DFT results

r2SCAN+rVV10 with HSE06 band edges predicts that the MgB2(10-10) [P6/mmm]/Bi2O2Se(103) [I4/mmm] contact (remark: this method failed a lab check: a barrier's change between two metals on one substrate) has an electron injection barrier of -0.391 eV and a hole injection barrier of 1.34 eV.
r2SCAN+rVV10 gives Fm-3m YSb(100) on I-4 ZnAl2Te4(100) a minimum interfacial distance of 3.21 angstrom and an interface dipole barrier of 0.0569 eV.
r²SCAN predicts that Zr2Si [I4/mcm] has a total magnetic moment per atom of 0.00 μB per atom.
r2SCAN with HSE06 band edges predicts that a Zr3Y/amorphous HfO2 gate stack (remark: a learned potential made the glass; doubtful) has a hole injection barrier of 4.50 eV.